Crystal, Symmetry, Case, Functional, Remark, Result
water attack on cluster-modeled SiCN (Si(CH3)(OH)2-NHSiH3) with Si-N bond rupture in aqueous solution, -, "3 additional explicit water molecules, pure water, associative mechanism", ωB97M-V/C-PCM//B3LYP-D4, this method missed its lab check, ΔG of the reactant complex vs. separated reactants (25 °C) 19.4 kJ mol⁻¹; Gibbs free energy change for forming the intermediate adduct from the separated reactants at 25 °C 101.0 kJ mol⁻¹; Gibbs free energy change from the separated reactants to the product complex at 25 °C -19.2 kJ mol⁻¹
RuO3(OH)(ads) → RuO3(ads) + OH(ads) on Ru(10-11), -, -, harmonic transition-state theory on RPBE//rev-vdW-DF2, -, base-10 logarithm of the per-site reverse rate constant in s⁻¹ at 300 °C and unit coverages 10.7
4H-SiC, P63mc, "interstitial Ni, in its lowest form at each charge", r²SCAN, not checked against measurements, "defect relaxation volume in charge state +2 at EF = E_VBM 7.8 Å³; Ω_rel for q = +2 with EF at the conduction-band minimum 8.6 Å³; dE_f/dε_∥ ((001) biaxial strain, tension positive, charge state +2, EF = E_VBM) -299 meV/%; strain sensitivity of the charged-state formation energy at the VBM, q = +2, uniaxial tensile stress along [100], signed per unit tensile strain -120 meV/%"
cation-deficient rocksalt Al0.75Sc0.25N with 12.5% Ge and 4.17% compensating vacancies on the cation sublattice, -, "relaxed lattice parameters and positions (zero stress), one Al28Sc12Ge6N48 SQS, no configurational averaging", LDA, not checked against measurements, a lattice parameter 4.155 Å
"GaN (wurtzite), Sc content 50% of cation sites", -, "(0001) epitaxial film, 0% biaxial strain, alloy modeled by one Ga24Sc24N48 SQS", HSE06 on r²SCAN+rVV10 geometries, this method missed its lab check, calculated band gap (counting any defect levels) 3.85 eV
substitutional As at the Nb site 1.2 Å below the Si-terminated NbSi2(10-12) surface, -, off-site relaxation of As, rev-vdW-DF2, "this method missed its lab check on pure metals; metastable, as a structure with a displaced host atom lies lower; reference state: metastable, as a structure with a displaced host atom lies lower", energy of segregation from the corresponding site 4.1 Å deep to this site (negative if favorable) -1.90 eV
peroxo species hosting self-trapped holes (charge state +2) in amorphous In-Ga-Zn-O (cation composition 4:2:3), -, "localized within a few Å of a VBM O site, initially with d(O–In) = 2.10, 2.11, 2.17 Å and d(O–Zn) = 2.34 Å", DD-PBE0, "a learned potential made the glass; not checked against measurements, and a related check on crystals missed; one site in one model", (+2/0) level's depth below the conduction band minimum 1.90 eV; (+2/0) level relative to the valence band maximum 1.32 eV
N_O defect in a-In-Ga-Zn-O with a cation ratio of In:Ga:Zn = 2:1:1, -, site-averaged value, HISS, "a learned potential made the glass; not checked against measurements, and a related check on crystals missed", "energy change on filling the oxygen vacancy from ½N2 (charge 0 before and -1 after, Fermi level at the conduction band edge, negative if favourable) -0.16 eV; energy change on filling the oxygen vacancy from ½N2 (charge +2 before and -1 after, Fermi level at the conduction band edge, negative if favourable) -0.91 eV"
"Mn–Te pair (neutral atoms, isolated)", -, "pair potential normalized to the Coulomb repulsion of the bare nuclei, lowest electronic state obtained", scalar-relativistic r²SCAN, not checked against measurements, ratio of the interatomic potential to the unscreened nuclear Coulomb repulsion at 0.7 Å 0.0238; ratio of the interatomic potential to the unscreened nuclear Coulomb repulsion at 0.8 Å 0.0170; ratio of the interatomic potential to the unscreened nuclear Coulomb repulsion at 0.9 Å 0.0123; ratio of the interatomic potential to the unscreened nuclear Coulomb repulsion at 1 Å 0.00893; ratio of the interatomic potential to the unscreened nuclear Coulomb repulsion at 1.1 Å 0.00635; ratio of the interatomic potential to the unscreened nuclear Coulomb repulsion at 1.2 Å 0.00449
"O–Tl pair (neutral atoms, isolated)", -, "positive sign corresponds to δ+ on Tl, lowest electronic state obtained", scalar-relativistic r²SCAN, -, permanent dipole moment (PDM) at R = 0.2 Å -2.12 D; permanent dipole moment (PDM) at R = 0.25 Å -0.85 D; permanent dipole moment (PDM) at R = 0.3 Å 1.08 D; permanent dipole moment (PDM) at R = 0.35 Å 2.97 D; permanent dipole moment (PDM) at R = 0.4 Å 3.60 D; permanent dipole moment (PDM) at R = 0.45 Å 3.32 D
second intermediate in the aqueous oxidation of the Si-Si bond of SiH2(OH)-SiH(SiH3)2 (a cluster model of silicon) by H2O2, -, "3 further explicit waters, etchant at 1 mol/L, multistep oxidation; at this point: adduct", B3LYP-D4/C-PCM, -, Si-Si bond distance (bond to the leaving group) 2.353 Å
bare Cu(111) versus methylated amorphous SiO2 (SiOCH model) with 2.8 Si-CH3 per nm² and 1.4 OH per nm², -, "initial uptake of bis(ethylcyclopentadienyl)ruthenium after the inhibitor diethyl sulfide (100 Pa; a full layer wherever it stays), precursor pressure of 10 Pa", transition-state theory on r²SCAN+rVV10 (no better than guessing on published processes), "this method missed its lab check on sticking probabilities; first steps on ideal surfaces, not a film's selectivity; one patch of a glass that a learned potential made; the limits are for a further step that takes 1 s or no time; the slab may have a lower form; this approach missed its lab check on selectivity; uptake on Cu(111) is rough; uptake on SiOCH may be too high", "lower bound on log10(r_uptake on Cu(111) / r_uptake on SiOCH) at 150 °C 16.4; upper bound of log_10(r_Cu(111)/r_SiOCH), r = uptake rate, at 150 °C 22.8"
LiF, "Fm-3m, cubic", "cleavage on the (100) plane, interlayer spacing 1.99 Å at the cut, mixed Li/F termination on both faces", HSE06 on r²SCAN geometries, not checked against measurements, "relaxed W_sep (1×1 cell, total for the two surfaces) 0.635 J m-2"
gas-phase reaction [ScEt3]2 → 2 ScEt3, -, -, r²SCAN-D4//PBE0-D3(BJ), not checked against measurements, dissociation enthalpy at 298 K 181.5 kJ mol⁻¹
"In-Ga-Zn oxide (amorphous, 3:2:1 metal atomic ratio)", -, "O atom (neighbours Ga at 2.04 Å (which has 5 O), In at 2.06 Å (6 O), In at 2.15 Å (6 O), In at 2.27 Å (5 O); 2.95 Å from the defect) at an O vacancy (charge +1; the missing O was bonded to 2 In and 2 Ga; nearest metals In at 2.1 Å, Ga at 2.3 Å, In at 2.3 Å, Ga at 2.4 Å and In at 3.0 Å)", HSE06 on r²SCAN geometries, a learned potential made the glass; it may ionize in a larger cell; this form is never the stable one in HSE06, integrated s spin density within the atom's PAW sphere 0.007 electrons; np↑ − np↓ within the atomic PAW sphere 0.028 electrons
gas-phase reaction Al(C2H5)2I → AlH(C2H5)I + C2H4, -, -, optB88-vdW//PBE0-D3(BJ), the same calculation in ωB97M-V missed its lab check on main-group barriers, single-step activation enthalpy at 298 K 116.4 kJ mol⁻¹